r²SCAN+SOC gives the titanium ruthenium silicide TiRuSi (Pnma) (ε_biax = -4.5% in the (001) plane) an electronic DOS in a window of about ±0.4 eV centered on the Fermi energy of 0.438 states/eV per atom. vdW-DF predicts that the copper molybdenum oxide CuMoO4 (C2/c) has an electronic DOS in a window of about ±0.4 eV centered on the Fermi energy of 0.205 states/eV per atom, a spin polarization near the Fermi level of -8.21 % and a maximum spin magnetic moment on a single atom of 0.504 μB. HSE gives the Zr-Pd-Ga compound ZrPd6Ga (Cmmm) (ordered variant in Cmmm) an electronic DOS in a window of about ±0.4 eV centered on the Fermi energy of 0.247 states/eV per atom. r²SCAN gives the zirconium boride ZrB12 (Fm-3m) (ε_biax = +1.2% in the (111) plane) an electronic DOS in a window of about ±0.4 eV centered on the Fermi energy of 0.098 states/eV per atom, an E_strain of 4.414 meV per atom and an average in-plane stress (tensile positive) of 7.418 GPa. vdW-DF-cx predicts that Hf5Se9Te (P3m1) has an electronic DOS in a window of about ±0.4 eV centered on the Fermi energy of 0.167 states/eV per atom. GGA-PBEsol gives TiAu4Zn3 (P4/mmm) an electronic DOS in a window of about ±0.4 eV centered on the Fermi energy of 0.483 states/eV per atom. N12 gives the Ti-Ta-Mo compound Ti2TaMo5 (P42/mmc) an electronic DOS in a window of about ±0.4 eV centered on the Fermi energy of 1.067 states/eV per atom. DFT-LDA gives S3Se5Sn3W (Pm) an electronic DOS in a window of about ±0.4 eV centered on the Fermi energy of 0.319 states/eV per atom. HISS predicts that ZrGa12 (Fm-3m) has an electronic DOS in a window of about ±0.4 eV centered on the Fermi energy of 0.309 states/eV per atom. GGA-PBEsol gives WTa2Al8 (C2/m) (-3% uniaxial strain along [001], other dimensions held) an electronic DOS in a window of about ±0.4 eV centered on the Fermi energy of 0.378 states/eV per atom, an E_strain of 11.11 meV per atom and a σ_uniaxial (tensile > 0) of -7.876 GPa. LAK predicts that CoAl6Ge2 (P-62m) (P-62m order with 50% unlike pairs) has an electronic DOS in a window of about ±0.4 eV centered on the Fermi energy of 0.226 states/eV per atom. GGA-PBEsol gives As3Ga6InN4 (R3m) (ε_biax = -1% in the (0001) plane) an electronic DOS in a window of about ±0.4 eV centered on the Fermi energy of 0.132 states/eV per atom, an E_strain of 1.830 meV per atom and an average in-plane stress (tensile positive) of -1.904 GPa. r²SCAN gives Hf4CoP (P4/mcc) an electronic DOS in a window of about ±0.4 eV centered on the Fermi energy of 0.843 states/eV per atom. GGA-PBEsol predicts that Ag6O6Se (R-3) (+2% biaxial strain in (11-20), no Poisson relaxation) has an electronic DOS in a window of about ±0.4 eV centered on the Fermi energy of 0.246 states/eV per atom, an E_strain of 4.673 meV per atom and an average in-plane stress (tensile positive) of 2.934 GPa. GGA-PBEsol predicts that the Au-Zn-Al compound Au8Zn2Al (C2/m) has an electronic DOS in a window of about ±0.4 eV centered on the Fermi energy of 0.269 states/eV per atom, a GH of 26.27 GPa, a Hill-averaged Young's modulus of 74.37 GPa, an isotropic Poisson ratio (VRH) of 0.416, a vL (polycrystal) of 3.360 km/s and a S-wave velocity of the polycrystalline material of 1.277 km/s. rVV10 gives the tantalum selenide TaSe5 (Cmcm) (+1% biaxial strain in (100), no Poisson relaxation) an electronic DOS in a window of about ±0.4 eV centered on the Fermi energy of 0.401 states/eV per atom, an E_strain of 1.084 meV per atom and an average in-plane stress (tensile positive) of 0.656 GPa. vdW-DF3-opt1 gives Ta3WTi2C6 (P-3m1) (+1% uniaxial strain along [11-20], other dimensions held) an electronic DOS in a window of about ±0.4 eV centered on the Fermi energy of 0.335 states/eV per atom, an E_strain of 1.858 meV per atom and a σ_uniaxial (tensile > 0) of 5.652 GPa. GGA-PBEsol gives the Ti-Ni compound TiNi3 (P21/m) an electronic DOS in a window of about ±0.4 eV centered on the Fermi energy of 0.889 states/eV per atom and a ΔE relative to I4/mmm of -0.62 meV per atom. r²SCAN gives the Hf-Cd-Hg-Ga compound Hf3CdHg2Ga6 (C2/m) (under 3 GPa pressure) an electronic DOS in a window of about ±0.4 eV centered on the Fermi energy of 0.295 states/eV per atom. BEEF-vdW gives Cu4SnGeTe6 (Cm) (+1% uniaxial strain along [010], other dimensions held) an electronic DOS in a window of about ±0.4 eV centered on the Fermi energy of 0.237 states/eV per atom. r²SCAN-L predicts that AsCNbZr (P3m1) has an electronic DOS in a window of about ±0.4 eV centered on the Fermi energy of 0.324 states/eV per atom. GGA-PBEsol predicts that cementite-type CCr3 has an electronic DOS in a window of about ±0.4 eV centered on the Fermi energy of 0.840 states/eV per atom, a GH of 159.0 GPa, a Hill-averaged Young's modulus of 408.5 GPa, an isotropic Poisson ratio (VRH) of 0.284, a vL (polycrystal) of 8.448 km/s and a S-wave velocity of the polycrystalline material of 4.637 km/s. GGA-PBEsol predicts that Hf2Ni4ZnGa (P-31m) has an electronic DOS in a window of about ±0.4 eV centered on the Fermi energy of 0.595 states/eV per atom and an energy per atom referenced to the P-3m1 atomic arrangement of -0.179 meV per atom. GGA-PBEsol gives Fe3Si (Fm-3m) (no spin) an electronic DOS in a window of about ±0.4 eV centered on the Fermi energy of 2.261 states/eV per atom and an energy relative to the ferromagnetically initialized state of 307.6 meV per Fe atom.